Relaxed structures from a DFT study of interstitial H near the interface of HfO2/SiO2 on Si(001)

They can include metastable forms and reference structures, such as a clean host or a free molecule. Learned potentials proposed many of the starting structures, and made any amorphous part.

A periodic cell (H5Hf33O130Si122, net moment 1 μB), relaxed in r2SCAN:
290
Lattice="10.8885 0 0 0 10.8885 0 1.0762 -0.3654 37.9438" pbc="T T T"
O 2.867 2.747 0.14
O 8.325 8.123 0.178
Si 9.464 9.284 0.241
Si 4.048 3.872 0.28
Si 1.61 1.747 0.43
Si 2.025 7.076 0.353
Si 4.121 9.412 0.412
Si 7.204 6.986 0.491
Si 7.518 1.808 0.56
Si 9.193 3.588 0.598
Si 0.253 8.166 1.517
Si 2.843 0.067 1.615
Si 5.686 2.796 1.646
Si 8.495 0.033 1.704
Si 3.04 5.485 1.704
Si 5.643 8.213 1.739
Si 8.318 5.398 1.785
Si 0.112 2.781 1.853
Si 4.285 1.396 2.973
Si 9.797 6.811 2.98
Si 1.538 9.542 2.987
Si 7.045 9.59 3.04
Si 1.572 4.18 3.06
Si 4.351 6.82 3.12
Si 9.793 1.307 3.187
Si 6.938 4.118 3.15
Si 5.64 0.042 4.379
Si 8.357 2.718 4.433
Si 2.937 2.757 4.367
Si 0.223 5.508 4.43
Si 2.919 8.202 4.378
Si 8.415 8.18 4.357
Si 0.266 -0.04 4.484
Si 5.653 5.481 4.524
Si 1.615 1.386 5.778
Si 6.99 1.377 5.777
Si 4.259 4.096 5.795
Si 9.742 4.105 5.764
Si 1.575 6.86 5.776
Si 7.067 6.85 5.794
Si 9.743 9.511 5.787
Si 4.292 9.556 5.755
Si 8.369 0.009 7.107
Si 0.22 2.74 7.123
Si 5.642 2.743 7.132
Si 2.916 5.485 7.128
Si 5.668 8.203 7.129
Si 2.957 0.031 7.151
Si 8.399 5.462 7.154
Si 0.211 8.172 7.157
Si 4.32 1.391 8.517
Si 9.723 1.373 8.47
Si 1.567 4.127 8.484
Si 7.004 4.095 8.491
Si 4.3 6.821 8.486
Si 9.749 6.819 8.53
Si 1.575 9.541 8.493
Si 7.033 9.558 8.497
Si 11.06 -0.011 9.825
Si 8.35 2.717 9.846
Si 2.959 2.795 9.83
Si 5.698 0.034 9.862
Si 5.653 5.457 9.858
Si 11.101 5.452 9.878
Si 2.955 8.191 9.852
Si 8.371 8.186 9.872
Si 1.565 1.391 11.069
Si 9.685 4.095 11.19
Si 1.587 6.83 11.213
Si 6.994 6.826 11.221
Si 4.359 9.546 11.194
Si 7.029 1.367 11.283
Si 4.32 4.113 11.268
Si 9.708 9.545 11.264
Si 2.972 0.097 12.397
Si 11.058 2.664 12.426
Si 2.965 5.521 12.6
Si 8.343 5.471 12.576
Si 5.682 8.19 12.63
Si 11.11 8.18 12.577
Si 8.329 -0.032 12.694
Si 5.678 2.736 12.656
Si 1.524 4.049 13.703
Si 1.673 9.616 13.737
Si 4.28 1.32 13.934
Si 9.785 1.332 13.923
Si 9.735 6.824 13.939
Si 7.016 4.127 14.026
Si 4.255 6.922 14.043
Si 7.001 9.49 14.159
Si 2.617 2.526 15.059
Si 10.938 5.187 15.077
Si 0.558 0.188 15.155
Si 8.726 2.971 15.19
Si 3.276 8.774 15.215
Si 5.09 10.406 15.245
Si 5.849 5.767 15.31
Si 8.238 7.853 15.469
O 1.566 1.394 15.607
O 9.844 4.086 15.678
O 7.056 6.77 15.763
H 0.844 5.81 16.158
O 3.038 3.363 16.387
O 8.166 2.188 16.511
O 11.188 10.238 16.545
H 5.363 -0.051 16.646
O 5.109 5.404 16.714
O 2.475 8.636 16.671
O 8.898 8.107 16.958
Si 1.272 9.352 17.519
Si 2.573 3.397 17.938
O 6.454 3.536 17.892
Si 7.845 2.712 18.011
O 10.012 5.917 17.98
O 1.05 3.987 18.067
Si 5.301 4.646 18.121
Si 9.775 7.507 18.199
O 11.216 8.243 18.218
O 2.666 1.901 18.516
O 9.208 3.475 18.492
O 3.809 4.217 18.627
Si 10.482 4.501 18.642
O 1.959 10.262 18.663
O 7.449 1.493 18.968
O 5.935 5.575 19.285
Si 2.064 0.769 19.481
O 9.006 7.746 19.634
O 0.567 1.29 19.861
O 6.672 10.058 19.97
Si 7.545 0.526 20.248
O 10.706 4.749 20.211
O 9.146 0.237 20.411
O 2.948 0.588 20.815
Si 6.374 5.18 20.799
Si 10.399 1.025 21.032
O 7.814 4.51 21.056
Si 9.184 7.983 21.236
Hf 5.989 8.795 21.306
O 5.272 4.142 21.42
O 6.374 6.645 21.511
O 7.108 1.186 21.646
O 10.346 8.945 21.622
O 3.24 5.744 21.664
Hf 9.692 4.451 21.816
O 10.024 2.403 21.877
O 4.141 8.216 21.857
O 2.827 3.141 22.128
O 9.301 6.562 22.07
O 1.55 7.701 22.148
O 7.84 8.558 22.055
Si 3.879 4.35 22.18
O 11.078 0.281 22.305
Si 3.012 7.176 22.365
O 5.381 10.267 22.56
Hf 3.143 1.029 22.724
O 11.268 4.804 23.12
Hf 0.704 9.238 23.127
Hf 7.562 6.621 23.338
O 2.604 9.971 23.282
Hf 6.577 0.832 23.531
O 4.871 1.92 23.524
O 1.609 1.804 23.728
O 3.841 4.56 23.844
O 6.447 4.986 23.829
Hf 10.439 1.539 23.932
O 8.841 4.852 23.941
O 8.413 1.979 24.011
O 3.344 7.185 24.032
O 5.867 7.597 24.042
Hf 1.827 3.829 24.145
Hf 4.439 9.19 24.137
Hf 10.418 6.032 24.703
O 11.452 7.841 24.662
O 10.668 10.614 24.723
O 8.735 7.445 24.761
O 6.268 10.113 24.853
Hf 7.487 3.592 25.017
Hf 5.023 5.913 24.99
O 3.786 0.288 25.117
O 10.992 3.057 25.237
O 1.371 5.481 25.42
O 6.53 1.682 25.502
Hf 4.496 2.235 25.668
O 2.675 3.047 25.887
O 5.565 4.011 25.97
Hf 2.127 7.312 26.014
O 3.684 8.714 26.005
O 6.707 6.264 26.311
O 3.728 6.001 26.51
O 8.62 9.774 26.515
O 9.82 5.974 26.59
Hf 8.328 7.617 26.766
Hf 10.524 10.416 26.769
Hf 6.714 10.614 26.752
O 1.517 0.774 26.922
O 7.982 3.745 26.91
O 1.297 9.125 26.893
Hf 3.12 10.444 26.941
O 9.955 1.45 27.032
Hf 0.945 2.69 27.128
O 4.607 1.161 27.4
O 6.7 8.704 27.596
Hf 6.522 4.959 27.897
O 9.998 7.933 28.001
O 1.906 6.882 28.08
O 7.227 1.136 28.174
O 10.382 3.881 28.21
Hf 8.852 2.466 28.348
O 2.227 3.785 28.34
Hf 3.393 5.464 28.484
O 4.889 3.803 28.566
O 8.06 6.141 28.564
Hf 9.986 5.835 28.705
O 5.193 6.464 28.818
O 2.761 9.698 28.932
O 10.607 10.332 28.882
Hf 0.822 8.521 28.963
Hf 5.567 1.931 29.162
Hf 5.706 8.404 29.294
O 0.912 1.861 29.42
O 7.295 3.466 29.399
O 5.376 10.519 29.67
O 3.718 1.535 29.953
O 11.036 6.95 30.13
Hf 2.336 2.977 30.193
O 9.25 1.862 30.27
O 2.857 5.204 30.406
O 7.254 8.214 30.395
Hf 3.586 10.402 30.55
Hf 10.867 0.473 30.586
O 9.562 4.643 30.773
O 4.369 8.464 30.927
O 0.88 9.339 30.911
O 5.867 2.5 31.25
H 2.703 7.319 31.187
Hf 7.936 3.246 31.364
O 1.938 0.806 31.652
O 1.086 3.688 31.719
Si 7.596 8.448 31.937
Si 10.599 4.514 31.991
O 3.529 3.388 32.057
O 7.071 4.952 32.061
O 2.453 7.248 32.125
Hf 10.998 7.881 32.105
O 9.045 7.861 32.225
O 9.815 0.018 32.261
O 7.352 9.986 32.342
Si 4.852 2.592 32.513
Hf 2.557 5.123 32.474
O 7.829 1.738 32.649
O 11.264 5.853 32.612
O 6.425 7.615 32.824
O 3.259 9.832 32.77
Si 8.364 0.253 32.925
O 4.252 1.132 32.922
Si 2.749 0.464 33.036
O 4.705 5.941 32.954
Hf 4.216 8.023 32.989
O 9.789 3.617 33.108
Si 6.36 5.911 33.103
O 5.435 3.332 33.852
O 11.183 8.68 33.913
O 1.924 0.77 34.355
O 2.396 5.224 34.419
O 7.176 5.83 34.511
O 8.237 0.067 34.551
O 3.363 7.622 34.729
Si 9.986 3.445 34.758
O 11.512 2.89 35.101
O 9.238 7.465 35.237
O 8.793 2.509 35.276
O 3.479 2.559 35.338
O 9.627 4.916 35.322
Si 5.108 2.81 35.38
Si 2.412 6.475 35.434
Si 10.733 8.142 35.358
O 6.191 1.581 35.525
Si 1.955 1.959 35.468
Si 8.47 6.059 35.486
Si 7.804 1.248 35.566
O 11.806 6.999 35.763
O 5.441 3.822 36.617
O 10.781 9.243 36.583
O 1.87 1.269 36.93
O 2.899 5.926 36.88
O 7.835 6.014 36.979
O 8.145 0.782 37.066
H 10.765 3.649 37.218
H 5.852 9.624 37.15
O 4.115 7.918 37.858

A periodic cell (H5Hf33O130Si122, charge -1), relaxed in r2SCAN:
290
Lattice="10.8885 0 0 0 10.8885 0 1.0762 -0.3654 37.9438" pbc="T T T"
O 2.86 2.724 0.162
O 8.315 8.098 0.219
Si 4.042 3.847 0.278
Si 9.461 9.251 0.253
Si 1.593 1.729 0.411
Si 2 7.029 0.365
Si 4.102 9.371 0.41
Si 7.517 1.778 0.518
Si 7.199 6.952 0.496
Si 9.186 3.567 0.587
Si 0.244 8.133 1.536
Si 2.826 0.04 1.604
Si 5.686 2.761 1.629
Si 8.484 0.011 1.695
Si 3.032 5.451 1.714
Si 5.632 8.183 1.74
Si 0.1 2.755 1.849
Si 8.311 5.366 1.794
Si 4.277 1.366 2.962
Si 9.787 6.781 2.992
Si 1.53 9.518 2.991
Si 7.036 9.566 3.036
Si 1.563 4.148 3.064
Si 6.928 4.082 3.149
Si 4.34 6.793 3.125
Si 9.779 1.283 3.184
Si 5.631 0.017 4.377
Si 2.933 2.727 4.367
Si 8.35 2.692 4.439
Si 0.217 5.479 4.437
Si 2.912 8.179 4.384
Si 8.405 8.156 4.361
Si 5.646 5.452 4.524
Si 0.255 10.826 4.485
Si 1.608 1.362 5.781
Si 6.98 1.351 5.782
Si 4.251 4.07 5.798
Si 9.735 4.08 5.773
Si 1.568 6.835 5.783
Si 7.058 6.825 5.797
Si 4.287 9.533 5.761
Si 9.735 9.487 5.792
Si 8.362 -0.015 7.115
Si 0.216 2.718 7.131
Si 5.636 2.721 7.138
Si 2.911 5.461 7.135
Si 5.663 8.18 7.135
Si 2.952 0.009 7.158
Si 8.394 5.441 7.161
Si 0.205 8.15 7.164
Si 4.313 1.372 8.526
Si 9.718 1.351 8.477
Si 1.562 4.105 8.496
Si 7 4.074 8.5
Si 4.295 6.8 8.494
Si 9.743 6.798 8.54
Si 1.57 9.521 8.501
Si 7.027 9.536 8.508
Si 11.058 -0.029 9.835
Si 2.954 2.776 9.846
Si 5.693 0.018 9.873
Si 8.349 2.699 9.855
Si 5.649 5.438 9.867
Si 11.097 5.433 9.891
Si 2.951 8.172 9.86
Si 8.368 8.167 9.886
Si 1.56 1.372 11.086
Si 9.684 4.074 11.207
Si 1.585 6.813 11.224
Si 6.988 6.806 11.234
Si 4.351 9.531 11.204
Si 7.028 1.352 11.294
Si 4.318 4.099 11.282
Si 9.708 9.528 11.276
Si 2.964 0.076 12.418
Si 11.061 2.647 12.45
Si 8.337 5.449 12.59
Si 2.966 5.512 12.616
Si 5.678 8.18 12.638
Si 11.112 8.165 12.592
Si 8.331 -0.045 12.706
Si 5.68 2.723 12.669
Si 1.532 4.035 13.725
Si 1.666 9.6 13.769
Si 4.28 1.306 13.943
Si 9.782 1.316 13.948
Si 9.733 6.805 13.943
Si 7.011 4.112 14.052
Si 4.251 6.924 14.058
Si 7.003 9.475 14.165
Si 2.629 2.515 15.085
Si 10.94 5.175 15.088
Si 0.556 0.177 15.191
Si 8.724 2.954 15.219
Si 5.843 5.769 15.322
Si 3.28 8.778 15.251
Si 5.1 10.399 15.255
Si 8.246 7.841 15.474
O 1.568 1.388 15.612
O 9.846 4.074 15.685
O 7.063 6.76 15.774
H 0.851 5.807 16.16
O 3.059 3.319 16.424
O 8.18 2.176 16.547
O 11.21 10.257 16.597
H 5.381 -0.051 16.652
O 5.073 5.434 16.713
O 2.502 8.676 16.719
O 8.924 8.111 16.947
Si 1.296 9.381 17.584
O 6.476 3.599 17.837
Si 7.842 2.747 18.034
Si 2.586 3.383 17.977
O 10.033 5.926 17.963
O 1.061 3.982 18.065
Si 5.302 4.678 18.122
Si 9.791 7.514 18.203
O 11.233 8.25 18.237
O 9.217 3.495 18.502
O 2.678 1.906 18.597
O 3.822 4.226 18.638
Si 10.5 4.515 18.648
O 1.97 10.28 18.741
O 7.38 1.578 19.019
O 5.945 5.613 19.268
Si 2.079 0.783 19.59
O 9 7.753 19.618
O 0.572 1.302 19.924
O 6.636 10.121 19.994
O 10.735 4.789 20.204
Si 7.509 0.588 20.288
O 9.115 0.314 20.388
Si 6.389 5.256 20.792
O 2.943 0.622 20.931
O 7.833 4.593 21.04
Si 10.36 1.074 21.064
Si 9.207 8.037 21.214
O 5.286 4.224 21.417
Hf 5.981 8.873 21.359
O 6.391 6.737 21.468
O 10.392 9 21.521
O 3.238 5.802 21.632
O 7.09 1.214 21.7
Hf 9.716 4.499 21.818
O 4.124 8.274 21.775
O 10.003 2.464 21.886
O 7.877 8.628 22.044
O 9.341 6.631 22.076
O 1.544 7.75 22.127
O 2.885 3.184 22.189
Si 3.899 4.43 22.192
Si 3.012 7.24 22.331
O 10.963 0.313 22.359
O 5.325 10.353 22.609
Hf 3.22 1.097 22.863
O 11.292 4.809 23.111
Hf 0.692 9.289 23.1
Hf 7.58 6.708 23.312
O 2.579 10.005 23.32
Hf 6.548 0.884 23.602
O 4.947 2.045 23.618
O 1.587 1.832 23.712
O 3.836 4.703 23.833
O 6.463 5.104 23.769
O 8.855 4.882 23.903
Hf 10.436 1.581 23.992
O 8.398 2.01 24.012
O 3.345 7.283 24.005
O 5.865 7.687 23.992
Hf 1.879 3.846 24.161
Hf 4.408 9.259 24.169
O 11.432 7.875 24.618
Hf 10.426 6.055 24.675
O 10.643 10.633 24.741
O 8.714 7.461 24.782
Hf 7.486 3.641 24.937
O 6.224 10.146 24.912
Hf 5.029 5.997 24.972
O 3.748 0.405 25.103
O 11.039 3.115 25.265
O 1.396 5.524 25.369
O 6.575 1.682 25.602
O 5.608 4.098 25.83
O 2.756 3.045 25.882
Hf 4.622 2.264 26.026
Hf 2.084 7.349 25.971
O 3.671 8.783 26.027
O 6.686 6.28 26.313
O 3.732 6.115 26.531
O 8.594 9.73 26.532
O 9.846 6.04 26.558
O 1.475 0.809 26.846
O 8.046 3.717 26.817
Hf 8.294 7.556 26.802
Hf 10.487 10.44 26.782
Hf 6.773 10.574 26.806
O 1.252 9.132 26.885
Hf 3.005 10.472 26.921
O 9.952 1.475 26.986
Hf 1.011 2.755 27.157
O 4.786 0.624 27.406
O 6.466 8.739 27.61
Hf 6.522 4.794 27.801
O 1.555 6.763 27.932
O 5.11 3.132 27.995
O 9.915 7.971 28.08
O 7.386 1.026 28.209
O 10.434 3.92 28.173
Hf 8.907 2.496 28.337
O 2.348 3.864 28.311
Hf 3.266 5.756 28.523
O 8.091 6.056 28.46
Hf 10.048 5.874 28.692
O 5.313 6.066 28.887
H 3.626 7.668 28.852
O 2.67 9.865 28.92
O 10.605 10.371 28.87
Hf 11.684 8.551 28.98
Hf 5.696 1.669 29.256
O 0.975 1.911 29.328
Hf 5.587 8.113 29.337
O 7.298 3.426 29.375
O 5.417 10.463 29.713
O 3.764 1.533 29.917
O 11.087 6.961 30.145
O 9.319 1.917 30.25
Hf 2.408 3.019 30.169
O 2.931 5.159 30.395
O 7.205 8.025 30.384
Hf 3.61 10.385 30.549
Hf 10.92 0.531 30.571
O 9.544 4.673 30.735
O 0.876 9.386 30.899
O 4.441 8.522 30.992
O 5.853 2.535 31.236
Hf 7.932 3.282 31.354
O 1.946 0.876 31.615
O 1.074 3.72 31.624
Si 10.588 4.514 31.945
Si 7.651 8.384 31.884
O 3.506 3.409 32.078
O 7.08 4.951 32.095
O 9.137 7.872 32.149
Hf 11.126 7.88 32.12
O 7.463 9.964 32.192
O 9.887 0.119 32.258
O 2.382 7.239 32.287
Si 4.832 2.619 32.504
Hf 2.51 5.214 32.452
O 7.816 1.723 32.577
O 11.226 5.824 32.633
Si 8.393 0.248 32.85
O 6.506 7.618 32.844
O 3.182 9.857 32.753
O 4.254 1.139 32.895
Si 2.736 0.499 33.002
O 4.718 5.963 32.955
Hf 4.045 7.981 32.983
O 9.788 3.593 33.061
Si 6.366 5.956 33.108
O 5.439 3.323 33.851
O 11.155 8.713 33.939
O 1.912 0.807 34.324
O 2.43 5.196 34.428
O 8.206 0.052 34.48
O 7.156 5.808 34.538
Si 9.981 3.435 34.711
O 3.4 7.623 34.862
O 11.504 2.903 35.096
O 8.798 2.481 35.23
O 9.612 4.892 35.299
O 9.232 7.446 35.266
Si 1.951 1.976 35.447
O 3.486 2.548 35.356
Si 5.112 2.802 35.368
Si 2.425 6.449 35.441
Si 10.732 8.119 35.358
Si 7.805 1.224 35.513
O 6.195 1.573 35.527
Si 8.46 6.038 35.48
O 11.802 6.968 35.748
O 5.439 3.801 36.626
O 10.783 9.206 36.608
O 1.856 1.277 36.914
O 2.843 5.868 36.915
O 8.166 0.756 37.019
O 7.85 5.971 36.992
H 5.83 9.576 37.146
H 10.765 3.648 37.218
O 4.098 7.867 37.891

A periodic cell (H5Hf33O130Si122, charge -1), relaxed in r2SCAN:
290
Lattice="10.8885 0 0 0 10.8885 0 1.0762 -0.3654 37.9438" pbc="T T T"
O 2.898 2.721 0.166
O 8.397 8.166 0.234
Si 4.069 3.858 0.263
Si 2.069 7.047 0.3
Si 9.553 9.311 0.296
Si 1.641 1.715 0.419
Si 4.169 9.4 0.399
Si 7.3 6.991 0.48
Si 7.564 1.808 0.552
Si 9.251 3.573 0.608
Si 0.321 8.14 1.526
Si 2.888 0.049 1.614
Si 5.725 2.793 1.633
Si 8.534 0.041 1.724
Si 3.068 5.47 1.687
Si 5.696 8.193 1.715
Si 8.381 5.391 1.79
Si 0.157 2.753 1.863
Si 4.329 1.386 2.965
Si 9.853 6.801 2.99
Si 1.591 9.525 2.993
Si 7.083 9.575 3.034
Si 6.98 4.113 3.141
Si 1.613 4.165 3.057
Si 4.389 6.807 3.098
Si 9.829 1.303 3.208
Si 5.677 0.028 4.375
Si 2.978 2.743 4.364
Si 8.391 2.716 4.44
Si 0.267 5.489 4.436
Si 2.968 8.187 4.378
Si 8.455 8.168 4.355
Si 5.688 5.471 4.513
Si 0.305 10.829 4.486
Si 1.65 1.374 5.776
Si 7.024 1.365 5.777
Si 4.297 4.086 5.791
Si 9.777 4.098 5.773
Si 1.618 6.846 5.777
Si 7.1 6.839 5.789
Si 4.331 9.545 5.758
Si 9.778 9.497 5.79
Si 8.402 -0.004 7.109
Si 0.253 2.725 7.125
Si 5.674 2.73 7.132
Si 2.952 5.47 7.131
Si 5.703 8.19 7.131
Si 2.989 0.018 7.152
Si 8.428 5.452 7.157
Si 0.246 8.156 7.158
Si 4.347 1.381 8.519
Si 9.753 1.36 8.474
Si 1.597 4.114 8.487
Si 7.033 4.083 8.493
Si 4.332 6.81 8.489
Si 9.778 6.808 8.533
Si 1.604 9.529 8.495
Si 7.064 9.547 8.501
Si 11.087 -0.025 9.831
Si 8.376 2.704 9.849
Si 2.984 2.781 9.836
Si 5.723 0.023 9.864
Si 5.679 5.442 9.862
Si 11.126 5.438 9.881
Si 2.98 8.177 9.854
Si 8.398 8.174 9.877
Si 1.588 1.379 11.078
Si 9.708 4.082 11.196
Si 1.61 6.816 11.216
Si 7.016 6.814 11.225
Si 4.379 9.537 11.196
Si 7.051 1.357 11.286
Si 4.343 4.102 11.275
Si 9.732 9.533 11.27
Si 2.991 0.083 12.408
Si 11.08 2.651 12.436
Si 2.983 5.509 12.607
Si 8.361 5.455 12.581
Si 5.699 8.18 12.63
Si 11.131 8.164 12.582
Si 8.348 -0.045 12.697
Si 5.698 2.723 12.663
Si 1.544 4.037 13.717
Si 1.687 9.601 13.748
Si 4.297 1.31 13.945
Si 9.798 1.321 13.931
Si 9.75 6.808 13.942
Si 7.028 4.117 14.036
Si 4.267 6.92 14.046
Si 7.015 9.478 14.158
Si 2.63 2.51 15.076
Si 10.951 5.173 15.087
Si 0.566 0.172 15.164
Si 8.736 2.957 15.201
Si 3.288 8.769 15.234
Si 5.853 5.762 15.314
Si 5.109 10.395 15.253
Si 8.247 7.84 15.462
O 1.579 1.374 15.61
O 9.858 4.07 15.685
O 7.067 6.757 15.769
H 0.855 5.798 16.168
O 3.035 3.329 16.416
O 8.172 2.176 16.521
O 11.197 10.231 16.558
H 5.391 -0.064 16.653
O 5.087 5.414 16.709
O 2.49 8.644 16.694
O 8.913 8.108 16.943
Si 1.278 9.353 17.544
O 6.447 3.554 17.851
Si 7.827 2.717 18.013
Si 2.561 3.383 17.967
O 10.008 5.913 17.973
O 1.037 3.98 18.08
Si 5.288 4.652 18.115
Si 9.772 7.504 18.195
O 11.218 8.234 18.224
O 9.191 3.477 18.498
O 2.646 1.901 18.576
O 3.801 4.217 18.631
Si 10.469 4.5 18.652
O 1.951 10.264 18.694
O 7.389 1.517 18.974
O 5.926 5.575 19.276
Si 2.037 0.763 19.538
O 8.975 7.746 19.609
O 11.416 1.269 19.885
O 6.61 10.079 19.976
O 10.685 4.76 20.217
Si 7.482 0.547 20.257
O 9.083 0.265 20.408
Si 6.346 5.199 20.801
O 2.898 0.586 20.882
Si 10.339 1.037 21.047
O 7.785 4.528 21.06
Si 9.152 8 21.211
Hf 5.941 8.819 21.328
O 5.231 4.173 21.415
O 6.346 6.676 21.489
O 3.191 5.765 21.634
O 10.327 8.96 21.558
O 7.037 1.204 21.652
Hf 9.668 4.47 21.83
O 4.083 8.235 21.787
O 9.978 2.426 21.875
O 7.819 8.587 22.038
O 9.268 6.587 22.055
O 1.493 7.705 22.129
O 2.81 3.146 22.154
Si 3.835 4.38 22.175
O 10.972 0.281 22.331
Si 2.963 7.202 22.332
O 5.319 10.299 22.578
Hf 3.109 1.041 22.804
O 11.238 4.82 23.13
Hf 11.526 9.236 23.116
Hf 7.539 6.658 23.323
O 2.53 9.956 23.275
Hf 6.527 0.86 23.549
O 4.858 1.977 23.587
O 1.529 1.817 23.706
O 3.783 4.628 23.825
O 6.421 5.029 23.788
O 8.808 4.875 23.93
Hf 10.377 1.54 23.958
O 8.354 1.996 23.994
O 3.306 7.238 24.005
O 5.829 7.648 23.995
Hf 4.376 9.22 24.14
Hf 1.796 3.833 24.158
O 11.405 7.826 24.639
Hf 10.373 6.031 24.735
O 10.573 10.605 24.727
O 8.684 7.467 24.774
O 6.166 10.161 24.891
O 3.664 0.341 25.038
Hf 7.445 3.62 25.005
Hf 4.992 5.943 24.953
O 10.943 3.079 25.241
O 1.328 5.483 25.447
O 6.532 1.681 25.547
Hf 4.49 2.204 25.735
O 2.665 3.006 25.855
O 5.529 4.023 25.892
Hf 2.097 7.325 25.993
O 3.657 8.778 26.022
O 6.651 6.27 26.284
O 3.702 6.031 26.462
O 8.532 9.786 26.521
O 9.729 5.99 26.6
Hf 6.742 -0.241 26.775
O 1.397 0.779 26.827
Hf 8.234 7.602 26.774
O 1.216 9.125 26.843
Hf 10.452 10.427 26.798
O 7.944 3.764 26.889
Hf 2.95 10.468 26.918
O 9.862 1.465 27.034
Hf 0.869 2.712 27.152
O 4.636 0.87 27.338
O 6.418 8.796 27.513
Hf 6.45 4.912 27.87
O 1.884 6.897 28.028
O 9.914 7.954 27.984
O 7.204 1.142 28.192
O 10.335 3.929 28.219
O 2.224 3.729 28.26
Hf 8.816 2.499 28.402
O 4.852 3.637 28.397
Hf 3.314 5.45 28.442
O 7.947 6.202 28.529
Hf 9.886 5.874 28.75
O 5.164 6.355 28.817
O 2.71 9.696 28.848
O 10.558 10.336 28.861
Hf 11.665 8.514 28.964
Hf 5.52 1.866 29.209
O 0.861 1.859 29.319
O 7.23 3.498 29.389
Hf 5.753 8.308 29.38
O 5.361 10.459 29.621
O 3.658 1.485 29.889
O 11.01 6.95 30.083
Hf 2.278 2.967 30.188
O 9.215 1.889 30.267
O 2.704 5.097 30.271
O 7.441 8.365 30.257
Hf 3.572 10.303 30.527
Hf 10.858 0.504 30.585
O 9.39 4.694 30.772
O 4.387 8.419 30.844
O 0.877 9.397 30.852
O 5.76 2.526 31.219
Hf 7.79 3.316 31.402
O 1.885 0.844 31.628
O 0.911 3.703 31.576
Si 7.739 8.503 31.842
O 3.416 3.451 32.033
Si 10.463 4.531 31.964
H 4.101 6.023 32.02
O 6.908 4.925 32.15
O 9.193 7.978 32.163
Hf 11.179 7.959 32.181
O 9.857 0.154 32.285
Hf 2.334 5.271 32.343
O 2.251 7.297 32.285
O 7.435 10.028 32.29
Si 4.728 2.652 32.497
O 7.769 1.779 32.638
O 11.105 5.868 32.585
O 6.596 7.58 32.581
O 3.261 9.806 32.622
Si 8.378 0.317 32.91
O 4.195 1.163 32.873
Hf 4.13 7.709 32.948
Si 2.741 0.405 32.982
O 9.744 3.646 33.145
Si 6.602 6.042 33.281
O 5.378 3.326 33.827
O 5.188 6.237 33.968
O 11.255 8.833 33.967
O 2.453 5.313 34.318
O 1.973 0.679 34.35
O 7.782 5.836 34.351
O 8.282 0.147 34.539
Si 10.068 3.458 34.772
O 3.298 7.797 34.773
O 11.558 2.803 35.069
O 8.822 2.6 35.329
Si 1.993 1.878 35.444
O 3.497 2.513 35.365
Si 5.11 2.826 35.355
O 9.961 4.928 35.434
Si 2.495 6.534 35.382
O 9.431 7.565 35.367
Si 10.904 8.259 35.416
O 6.234 1.636 35.531
Si 8.816 6.091 35.529
Si 7.843 1.315 35.561
O 11.903 7.059 35.815
O 5.435 3.828 36.614
O 10.935 9.331 36.674
O 2.973 5.912 36.828
O 1.901 1.22 36.932
O 8.03 5.994 36.958
O 8.19 0.806 37.056
H 5.897 9.625 37.146
H 10.864 3.61 37.24
O 4.161 7.905 37.875
